DFT results

## CoRuIr2 (I4/mmm)
DFT-r2SCAN results
ε_1 at 633 nm: -12
imaginary part of the dielectric constant at a wavelength of 633 nm: 47